Relaxed structures from a DFT study of interstitial O near the interface of amorphous HfO2 on amorphous Al2O3

They can include metastable forms and reference structures, such as a clean host or a free molecule. Learned potentials proposed many of the starting structures, and made any amorphous part.

A periodic cell (Al52Hf40O159), relaxed in r2SCAN:
251
Lattice="11 0 0 0 11 0 0 0 23.3476" pbc="T T T"
O 6.599 2.833 0.042
Al 7.751 5.799 0.003
Al 3.273 7.222 0.019
O 0.716 4.578 0.111
Hf 10.986 6.638 0.202
Hf 4.675 2.355 0.449
O 9.609 3.081 0.453
O 3.697 5.514 0.528
Hf 1.24 9.591 0.451
O 2.407 0.246 0.626
O 7.092 7.326 0.651
Hf 8.123 1.774 0.802
Hf 8.033 9.051 1.042
Hf 4.497 10.032 1.014
O 10.077 8.353 1.091
O 1.711 7.648 1.15
O 4.386 7.879 1.348
O 8.674 0.006 1.627
O 7.464 5.052 1.61
O 0.954 2 1.681
O 6.312 9.924 1.789
Hf 5.313 5.875 1.87
O 5.029 3.832 1.985
O 10.211 5.768 1.968
O 4.423 1.238 2.056
Hf 0.035 3.837 2.112
O 0.882 9.876 2.429
O 7.088 1.797 2.63
O 3.417 9.995 2.691
Hf 2.35 0.808 2.795
O 1.593 4.423 3.056
Hf 2.847 8.047 3.098
Hf 10.609 8.313 3.126
O 8.393 8.991 3.143
O 3.847 6.318 3.319
Hf 8.375 5.286 3.361
Hf 7.401 10.922 3.398
O 9.53 3.542 3.515
O 6.527 6.468 3.533
Hf 5.285 2.67 3.664
O 1.148 7.192 3.705
O 3.474 1.879 4.171
O 9.395 6.958 4.193
O 7.068 3.977 4.349
O 8.962 0.568 4.53
O 1.252 0.897 4.469
O 4.485 4.263 4.614
Hf 2.572 5.181 4.604
Hf 7.429 7.946 4.742
O 6.338 9.756 4.728
O 3.181 8.544 4.981
O 10.738 9.157 4.953
O 6.455 1.567 5.145
Hf 8.398 2.529 5.051
Hf 10.77 0.099 5.491
O 1.893 3.534 5.582
Hf 5.681 5.574 5.656
O 7.722 6.051 5.751
O 5.739 7.603 5.899
O 1.294 6.065 6.047
Hf 4.621 9.298 6.031
O 4.17 0.28 6.075
Hf 2.621 1.651 6.124
O 10.026 5.087 6.125
Hf 10.501 7.192 6.082
O 10.281 2.099 6.187
O 8.562 8.614 6.22
O 3.78 5.894 6.462
O 1.413 0.022 6.837
O 8.08 3.178 6.907
O 4.338 2.829 7.003
Hf 0.612 4.14 7.013
Hf 5.65 1.25 7.175
O 0.89 8.222 7.308
O 9.895 10.625 7.41
O 7.722 0.823 7.508
O 6.256 5.02 7.532
Hf 8.4 5.115 7.488
Hf 7.911 9.836 7.587
Hf 2.525 6.97 7.655
O 5.868 10.127 7.685
O 1.584 2.442 7.841
O 3.678 8.709 7.845
O 9.57 6.928 7.855
Hf 9.416 1.8 8.081
O 10.048 3.811 8.42
O 1.477 5.346 8.402
Hf 0.638 9.944 8.371
Hf 4.873 4.03 8.636
O 3.846 0.792 8.65
O 5.996 2.351 8.925
O 4.109 5.901 9.298
O 10.987 0.823 9.367
O 8.391 9.242 9.373
Hf 4.273 9.935 9.418
O 8.363 5.48 9.543
Hf 2.206 1.665 9.611
O 3.169 3.523 9.684
O 2.117 10.344 9.754
O 2.214 7.318 9.922
Hf 9.426 7.328 9.864
O 10.985 8.679 9.915
O 8.845 2.178 9.994
O 5.793 8.45 10.003
Hf 2.167 5.24 10.289
O 5.854 10.941 10.414
Hf 9.573 4.049 10.517
O 0.772 3.786 10.551
O 5.611 3.981 10.788
Hf 5.615 1.888 10.877
Hf 4.54 7.131 10.858
O 10.527 6.044 11.005
Hf 7.242 9.596 11.063
O 3.725 1.502 11.233
O 3.641 8.952 11.229
Hf 10.187 0.839 11.287
Hf 1.525 8.882 11.343
O 8.372 7.859 11.493
O 1.286 1.447 11.584
O 8.246 0.261 11.766
O 8.242 4.425 12.047
O 3.207 5.947 11.998
O 6.136 6.483 12.022
O 10.161 2.691 12.112
Al 6.508 4.74 12.059
O 10.986 10.113 12.084
Al 0.869 3.171 12.22
Al 2.752 1.207 12.715
O 6.483 2.07 12.7
Al 10.742 6.266 12.767
O 1.115 7.441 12.826
Al 7.481 7.312 12.969
O 6.823 9.075 12.992
O 0.637 4.765 13.097
O 2.14 10.447 13.193
Al 8.13 1.315 13.326
O 2.249 2.906 13.351
O 4.265 0.631 13.626
O 9.063 6.324 13.562
Al 2.737 6.597 13.615
O 9.833 0.715 13.676
Al 0.355 10.657 13.844
O 6.579 4.569 13.853
Al 8.369 4.519 13.967
O 3.543 8.179 13.988
Al 5.638 1.528 14.192
Al 3.587 10.005 14.239
O 8.639 2.788 14.297
O 7.033 0.451 14.525
O 4.37 5.839 14.476
Al 1.533 4.073 14.667
O 6.75 7.273 14.733
Al 6.838 9.685 14.658
O 0.886 1.181 14.876
Al 10.237 2.096 14.901
Al 4.896 7.505 15.005
Al 5.386 4.587 15.131
O 1.95 5.821 15.06
O 10.838 9.589 15.148
O 10.849 3.782 15.338
O 5.18 9.483 15.279
O 5.235 2.775 15.397
O 8.239 9.135 15.591
O 8.435 5.17 15.787
O 3.092 10.809 15.757
Al 8.226 7.25 15.861
Al 2.213 1.339 16.033
O 2.415 3.191 15.986
O 10.005 7.041 16.179
O 9.679 1.183 16.309
Al 9.341 10.381 16.298
Al 10.263 5.151 16.425
Al 0.091 8.415 16.443
O 4.318 7.309 16.671
Al 2.299 6.227 16.793
O 5.869 4.855 16.879
Al 4.379 10.294 16.965
O 1.666 7.901 17.101
Al 5.535 2.381 17.169
O 5.351 0.701 17.336
Al 7.66 4.635 17.334
O 0.744 5.477 17.344
O 7.281 2.819 17.372
Al 8.542 1.616 17.55
O 7.379 7.101 17.467
O 10.397 9.675 17.554
O 8.051 10.935 17.573
O 2.536 1.545 17.742
Al 2.562 3.379 17.784
Al 5.637 7.588 17.791
O 9.6 4.344 17.929
O 3.214 5.156 17.895
O 5.553 9.306 17.967
O 3.012 10.076 18.177
O 4.441 3.15 18.422
Al 4.927 4.958 18.456
Al 2.197 8.643 18.623
Al 6.878 10.238 18.649
O 1.185 3.527 18.958
Al 0.166 5.029 19.019
O 9.19 1.998 19.127
O 7.632 5.066 19.089
Al 10.797 10.377 19.117
O 5.332 6.569 19.166
Al 2.786 0.512 19.251
Al 8.005 6.937 19.259
O 9.735 6.875 19.442
O 0.935 0.621 19.541
O 7.621 8.828 19.476
Al 8.836 3.781 19.599
O 0.743 8.974 19.567
O 1.14 6.267 19.924
O 3.104 7.954 19.938
O 6.795 0.4 20.046
Al 1.053 2.285 20.206
O 2.801 2.001 20.309
O 5.386 4.437 20.279
Al 0.02 7.578 20.345
O 9.559 10.644 20.315
Al 4.022 3.223 20.426
Al 8.388 1.147 20.5
O 10.261 4.267 20.538
O 3.918 10.68 20.497
Al 2.705 6.354 20.768
O 7.939 2.93 20.951
Al 5.713 6.092 20.993
O 7.262 6.96 20.98
O 3.004 4.576 21.131
Al 7.237 8.695 21.189
Al 4.008 8.95 21.151
Al 5.437 0.326 21.322
O 5.15 2.26 21.426
O 5.696 9.392 21.614
Al 6.463 3.486 21.68
O 4.324 6.999 21.73
O 0.478 2.435 21.895
O 10.919 8.316 22.01
Al 9.888 10.063 21.954
O 8.715 0.743 22.292
Al 10.346 3.893 22.334
O 6.406 5.122 22.412
O 1.879 6.457 22.382
O 8.439 9.156 22.381
O 7.295 0.468 22.693
O 9.412 5.613 22.706
O 3.115 9.035 22.786
O 0.154 10.934 22.823
Al 2.474 4.622 22.89
O 4.937 0.449 23.042
O 2.803 2.861 23.231
Al 1.336 1.604 23.292

A periodic cell (Al52Hf40O159), relaxed in r2SCAN:
251
Lattice="11 0 0 0 11 0 0 0 23.3476" pbc="T T T"
O 6.705 2.752 0.018
Al 7.757 5.812 0.014
Al 3.283 7.289 0.03
O 0.779 4.612 0.115
Hf -0.001 6.674 0.173
O 2.402 0.379 0.511
Hf 4.786 2.348 0.466
O 9.732 3.112 0.513
Hf 1.249 9.712 0.488
O 3.733 5.6 0.565
O 7.004 7.266 0.793
Hf 8.234 1.931 0.98
Hf 8.044 9.09 0.974
Hf 4.536 10.056 0.989
O 1.703 7.729 1.135
O 10.077 8.364 1.085
O 4.402 7.925 1.364
O 7.532 4.985 1.603
O 8.636 0.091 1.669
O 1.071 2.119 1.714
Hf 5.383 5.946 1.849
O 6.327 9.919 1.798
O 4.453 1.203 2.031
O 5.091 3.832 1.964
O 10.22 5.788 1.976
Hf 0.087 3.927 2.149
O 0.776 10.041 2.429
O 3.311 10.01 2.564
O 7.099 1.858 2.714
Hf 2.356 0.851 2.803
O 1.643 4.523 3.08
Hf 2.874 8.049 3.077
Hf 10.61 8.402 3.117
O 8.409 9.03 3.116
O 3.903 6.352 3.342
Hf 8.415 5.31 3.352
Hf 7.405 10.936 3.405
O 9.548 3.535 3.491
O 6.581 6.472 3.538
Hf 5.31 2.713 3.684
O 1.152 7.28 3.694
O 3.506 1.897 4.161
O 9.414 7 4.183
O 7.103 4.02 4.377
O 1.278 0.943 4.486
O 8.96 0.585 4.551
O 4.521 4.287 4.639
Hf 2.631 5.213 4.643
Hf 7.458 7.975 4.732
O 6.36 9.781 4.742
O 3.219 8.643 4.922
O 10.743 9.193 4.972
Hf 8.402 2.55 5.064
O 6.453 1.612 5.184
Hf 10.786 0.13 5.494
O 1.927 3.556 5.588
Hf 5.722 5.606 5.667
O 7.749 6.101 5.782
O 5.757 7.629 5.88
O 1.311 6.086 6.047
Hf 4.638 9.318 6.041
O 4.183 0.3 6.085
Hf 2.639 1.668 6.136
O 10.039 5.094 6.104
Hf 10.517 7.211 6.07
O 10.297 2.129 6.188
O 8.578 8.633 6.225
O 3.803 5.94 6.464
O 1.424 0.038 6.842
O 8.095 3.193 6.922
O 4.342 2.845 7.019
Hf 0.619 4.147 7.003
Hf 5.663 1.266 7.188
O 0.908 8.236 7.307
O 9.906 10.647 7.41
O 7.734 0.839 7.517
O 6.27 5.033 7.539
Hf 8.42 5.132 7.491
Hf 7.923 9.852 7.59
Hf 2.53 6.978 7.678
O 5.88 10.143 7.696
O 1.589 2.45 7.841
O 3.684 8.721 7.843
O 9.603 6.932 7.856
Hf 9.43 1.812 8.084
O 10.063 3.826 8.422
O 1.485 5.343 8.402
Hf 0.646 9.954 8.37
Hf 4.885 4.041 8.645
O 3.849 0.805 8.669
O 6.006 2.361 8.935
O 4.108 5.908 9.298
O 10.993 0.83 9.372
O 8.391 9.239 9.374
Hf 4.27 9.943 9.426
O 8.372 5.489 9.544
Hf 2.196 1.674 9.622
O 3.179 3.523 9.691
O 2.118 10.347 9.758
O 2.218 7.317 9.929
Hf 9.436 7.33 9.864
O 10.991 8.683 9.912
O 8.854 2.181 9.991
O 5.786 8.45 10.006
Hf 2.164 5.23 10.293
O 5.848 10.939 10.428
O 0.784 3.757 10.547
Hf 9.577 4.047 10.516
O 5.603 3.982 10.791
Hf 5.589 1.886 10.878
Hf 4.53 7.135 10.864
O 10.541 6.034 10.998
Hf 7.237 9.585 11.066
O 3.705 1.494 11.25
O 3.636 8.956 11.236
Hf 10.178 0.833 11.29
Hf 1.518 8.883 11.353
O 8.38 7.854 11.498
O 1.271 1.424 11.594
O 8.234 0.256 11.759
O 8.235 4.412 12.037
O 3.206 5.933 11.997
O 6.135 6.483 12.02
O 10.155 2.685 12.116
Al 6.505 4.742 12.052
O 10.963 10.096 12.089
Al 0.865 3.153 12.222
Al 2.73 1.178 12.726
O 6.455 2.043 12.7
Al 10.743 6.25 12.765
O 1.11 7.43 12.825
Al 7.484 7.302 12.972
O 6.822 9.062 12.998
O 0.643 4.752 13.085
O 2.114 10.414 13.197
Al 8.105 1.293 13.325
O 2.234 2.878 13.359
O 4.235 0.595 13.641
O 9.064 6.297 13.558
Al 2.727 6.574 13.614
O 9.808 0.694 13.676
O 6.572 4.558 13.841
Al 0.322 10.627 13.856
Al 8.362 4.498 13.956
O 3.536 8.155 13.984
Al 5.612 1.495 14.191
Al 3.56 9.973 14.249
O 8.614 2.766 14.292
O 7.012 0.429 14.525
O 4.357 5.821 14.478
Al 1.519 4.042 14.667
O 6.739 7.248 14.731
Al 6.819 9.666 14.668
O 0.855 1.144 14.883
Al 10.207 2.066 14.907
Al 4.885 7.485 15.01
Al 5.371 4.56 15.11
O 1.934 5.795 15.052
O 10.801 9.567 15.171
O 10.826 3.756 15.314
O 5.167 9.452 15.299
O 5.21 2.756 15.374
O 8.21 9.112 15.61
O 8.418 5.133 15.79
O 3.049 10.75 15.77
Al 8.185 7.234 15.886
Al 2.181 1.288 16.04
O 2.388 3.138 15.979
O 9.961 7.018 16.208
O 9.634 1.154 16.316
Al 9.313 10.355 16.32
Al 10.234 5.108 16.419
Al 0.046 8.397 16.474
O 4.285 7.308 16.672
Al 2.267 6.202 16.784
O 5.857 4.798 16.859
Al 4.355 10.254 16.981
Al 5.501 2.351 17.145
O 1.625 7.873 17.113
O 5.289 0.683 17.285
Al 7.642 4.528 17.3
O 0.719 5.437 17.323
O 7.253 2.744 17.362
O 7.314 7.095 17.476
Al 8.519 1.559 17.587
O 10.364 9.672 17.591
O 8.015 10.887 17.602
O 2.486 1.508 17.752
Al 2.538 3.339 17.771
O 3.192 5.104 17.836
Al 5.577 7.569 17.822
O 9.611 4.222 17.905
O 5.532 9.29 18.042
O 2.98 10.057 18.193
O 4.414 3.111 18.419
Al 4.894 4.909 18.415
Al 2.145 8.635 18.627
Al 6.907 10.163 18.721
O 1.188 3.491 18.962
Al 0.155 4.977 18.993
O 7.638 4.988 19.024
O 9.169 1.909 19.17
O 5.21 6.503 19.151
Al 8.002 6.839 19.206
Al 10.726 10.361 19.193
Al 2.733 0.495 19.259
O 9.745 6.719 19.347
O 7.688 8.765 19.5
O 0.893 0.599 19.587
Al 8.851 3.72 19.584
O 0.677 8.928 19.566
O 1.164 6.2 19.889
O 3.063 7.962 19.941
O 6.774 0.378 20.096
Al 1.033 2.272 20.235
O 2.788 1.987 20.327
O 5.425 4.369 20.266
Al 0.001 7.464 20.259
Al 4.019 3.205 20.433
O 9.502 10.586 20.433
O 10.289 4.193 20.535
O 3.864 10.665 20.51
Al 8.373 1.104 20.602
Al 2.707 6.364 20.753
O 7.179 6.818 20.844
O 7.967 2.933 20.959
Al 5.643 6.018 20.98
O 3.053 4.602 21.13
Al 4 8.925 21.143
Al 7.205 8.535 21.179
Al 5.361 0.303 21.267
O 5.141 2.247 21.453
O 5.704 9.351 21.543
Al 6.485 3.472 21.669
O 4.325 7.012 21.719
O 10.884 8.088 21.918
O 0.54 2.435 21.959
Al 9.777 9.654 21.96
Al 10.386 3.918 22.353
O 1.922 6.482 22.384
O 8.474 8.421 22.371
O 8.315 0.946 22.453
O 6.379 5.095 22.452
O 8.191 10.498 22.59
O 9.421 5.562 22.719
O 3.162 9.08 22.788
O 10.949 10.636 22.804
Al 2.547 4.721 22.902
O 5.185 0.426 23.037
O 2.95 2.989 23.246
Al 1.537 1.867 23.344

A periodic cell (Al52Hf40O159), relaxed in r2SCAN:
251
Lattice="11 0 0 0 11 0 0 0 23.3476" pbc="T T T"
Al 3.319 7.189 0.024
O 0.733 4.533 0.133
O 6.314 0.053 0.293
Hf 0.026 6.577 0.253
Hf 1.285 9.549 0.326
O 2.443 0.225 0.507
Hf 4.669 2.454 0.521
O 9.611 3.046 0.512
O 3.773 5.479 0.536
O 7.017 7.283 0.617
Hf 8.09 1.763 0.77
Hf 4.678 9.985 1.108
O 1.732 7.642 1.173
O 9.944 8.158 1.207
Hf 8.027 8.951 1.189
O 4.431 7.857 1.346
O 8.531 10.933 1.526
O 7.467 5.02 1.551
O 0.996 1.949 1.669
Hf 5.407 5.911 1.854
O 4.45 1.171 1.969
O 5.084 3.808 1.99
O 10.186 5.617 1.996
Hf 0.073 3.765 2.136
O 6.276 9.6 2.307
O 0.877 9.898 2.32
O 7.08 1.762 2.645
O 3.431 9.968 2.646
Hf 2.369 0.756 2.744
O 1.646 4.416 3.04
Hf 2.911 8.017 3.106
Hf 10.684 8.388 3.153
Hf 8.459 5.273 3.283
O 3.934 6.307 3.342
O 8.535 9.076 3.27
O 9.57 3.497 3.528
O 6.657 6.493 3.485
Hf 7.411 10.922 3.531
Hf 5.347 2.651 3.694
O 1.201 7.212 3.725
O 3.536 1.825 4.122
O 9.46 6.937 4.166
O 7.112 3.989 4.338
O 1.307 0.878 4.44
O 9.052 0.625 4.489
O 4.53 4.234 4.627
Hf 2.619 5.146 4.602
Hf 7.547 7.922 4.78
O 3.267 8.604 4.954
O 10.812 9.191 4.974
O 6.505 1.547 5.125
Hf 8.448 2.559 5.056
O 6.714 9.841 5.203
Hf 10.819 0.124 5.489
O 1.937 3.494 5.562
Hf 5.723 5.565 5.646
O 7.752 6.057 5.79
O 5.766 7.601 5.795
O 1.331 6.009 6.041
O 4.228 0.252 6.06
Hf 2.672 1.625 6.107
O 10.039 5.021 6.077
Hf 10.535 7.138 6.073
Hf 4.658 9.267 6.13
O 10.328 2.12 6.209
O 8.738 8.457 6.29
O 3.822 5.9 6.452
O 1.446 0.016 6.835
O 8.086 3.155 6.92
O 4.363 2.804 6.994
Hf 0.623 4.09 6.988
Hf 5.667 1.227 7.21
O 0.925 8.197 7.297
Hf 7.89 9.821 7.435
O 9.895 10.624 7.374
O 7.726 0.811 7.502
O 6.263 5.003 7.523
Hf 8.428 5.084 7.491
Hf 2.531 6.924 7.666
O 1.618 2.417 7.824
O 5.848 10.127 7.793
O 9.705 6.785 7.88
O 3.694 8.673 7.864
Hf 9.419 1.781 8.088
Hf 0.631 9.922 8.347
O 10.062 3.796 8.42
O 1.508 5.289 8.389
Hf 4.877 4.027 8.636
O 3.849 0.785 8.651
O 5.996 2.343 8.942
O 4.103 5.897 9.295
O 8.317 9.177 9.25
O 10.979 0.809 9.355
Hf 4.272 9.934 9.449
O 8.335 5.467 9.537
Hf 2.2 1.649 9.604
O 3.175 3.505 9.686
O 2.104 10.329 9.738
Hf 9.412 7.32 9.829
O 2.177 7.292 9.913
O 10.953 8.693 9.897
O 8.847 2.176 9.987
O 5.768 8.447 10.027
Hf 2.161 5.221 10.289
Hf 9.565 4.051 10.512
O 5.82 10.938 10.469
O 0.762 3.782 10.55
O 5.6 3.989 10.785
Hf 5.582 1.89 10.89
Hf 4.526 7.121 10.869
O 10.507 6.045 10.994
Hf 7.253 9.591 11.01
O 3.696 1.487 11.237
O 3.605 8.93 11.234
Hf 10.179 0.839 11.282
Hf 1.495 8.874 11.333
O 8.369 7.867 11.467
O 1.265 1.445 11.582
O 8.238 0.263 11.741
O 8.235 4.427 12.043
Al 6.505 4.748 12.049
O 3.19 5.944 12.006
O 6.13 6.49 12.017
O 10.143 2.691 12.11
O 10.965 10.106 12.089
Al 0.85 3.171 12.219
Al 2.724 1.21 12.723
O 6.462 2.08 12.699
Al 10.722 6.27 12.754
O 1.095 7.444 12.82
Al 7.474 7.334 12.953
O 6.83 9.092 12.964
O 0.612 4.768 13.094
O 2.116 10.455 13.199
Al 8.11 1.319 13.312
O 2.23 2.917 13.344
O 4.233 0.651 13.646
O 9.047 6.338 13.551
Al 2.721 6.611 13.621
O 9.806 0.716 13.673
O 6.564 4.592 13.843
Al 0.329 10.661 13.851
Al 8.352 4.534 13.963
O 3.518 8.195 13.996
Al 5.618 1.541 14.198
Al 3.561 10.018 14.249
O 8.616 2.799 14.289
O 7.013 0.463 14.514
O 4.35 5.868 14.484
Al 6.824 9.696 14.637
Al 1.506 4.085 14.661
O 6.736 7.306 14.724
O 0.858 1.2 14.858
Al 10.208 2.107 14.897
Al 4.88 7.535 15.011
Al 5.371 4.614 15.119
O 1.921 5.837 15.064
O 10.821 9.626 15.195
O 10.822 3.798 15.34
O 5.167 9.501 15.278
O 5.218 2.811 15.38
O 8.222 9.164 15.592
O 8.405 5.191 15.784
O 3.046 10.799 15.768
Al 8.2 7.286 15.863
Al 2.179 1.341 16.02
O 2.393 3.2 15.972
O 9.975 7.062 16.186
O 9.651 1.202 16.311
Al 9.326 10.401 16.319
Al 10.23 5.169 16.423
Al 0.051 8.438 16.483
O 4.318 7.358 16.682
Al 2.243 6.248 16.8
O 5.842 4.883 16.876
Al 4.342 10.303 16.981
Al 5.496 2.412 17.149
O 1.621 7.917 17.139
O 5.269 0.743 17.285
Al 7.629 4.659 17.331
O 7.245 2.842 17.377
O 0.699 5.504 17.355
O 7.371 7.16 17.477
Al 8.516 1.642 17.554
O 10.341 9.675 17.613
O 8.023 10.959 17.579
O 2.442 1.554 17.733
Al 2.506 3.393 17.767
Al 5.629 7.629 17.802
O 9.561 4.368 17.923
O 3.174 5.187 17.888
O 5.545 9.35 18.017
O 2.958 10.074 18.188
O 4.377 3.171 18.394
Al 4.883 4.993 18.437
Al 2.124 8.655 18.672
Al 6.924 10.21 18.682
O 1.143 3.559 18.946
Al 0.132 5.072 19.041
O 9.168 2.028 19.123
O 7.613 5.125 19.08
Al 2.651 0.518 19.227
O 5.329 6.594 19.167
Al 10.689 10.359 19.214
Al 8.021 6.958 19.275
O 0.83 0.634 19.546
O 9.749 6.845 19.502
O 7.682 8.833 19.516
Al 8.814 3.821 19.575
O 0.685 8.98 19.662
O 3.07 7.932 19.941
O 6.747 0.433 20.027
O 1.125 6.261 19.972
Al 0.963 2.315 20.191
O 5.337 4.446 20.242
O 2.719 2.004 20.275
Al 3.953 3.219 20.358
O 9.448 10.719 20.384
Al 8.309 1.257 20.52
Al 0.009 7.561 20.464
O 3.754 10.662 20.514
O 10.247 4.225 20.55
O 7.831 3.013 20.835
Al 2.699 6.33 20.78
Al 5.724 6.098 20.966
O 7.277 6.981 21.028
Al 5.29 0.333 21.094
O 2.988 4.553 21.123
Al 3.994 8.908 21.14
Al 7.272 8.725 21.239
O 5.078 2.217 21.313
O 5.683 9.431 21.46
Al 6.37 3.481 21.591
O 4.343 6.992 21.716
O 0.467 2.424 21.911
Al 9.564 10.569 22.137
O 0.048 8.113 22.174
O 8.551 1.001 22.28
Al 10.337 3.869 22.368
O 6.383 5.086 22.375
O 1.95 6.385 22.431
O 8.393 9.279 22.498
O 9.424 5.566 22.72
O 3.167 8.991 22.785
O 5.074 0.437 22.932
Al 2.494 4.615 22.894
O 0.096 10.944 22.884
O 2.819 2.856 23.235
Al 1.341 1.574 23.271
O 6.571 2.725 23.255
Al 7.744 5.78 23.281
